* CuBiW2O8 [P1, #1], -0.5% biaxial strain parallel to (001): PBEsol E(ε) − E(0) 0.384 meV/atom, average in-plane stress (tensile positive) -0.928 GPa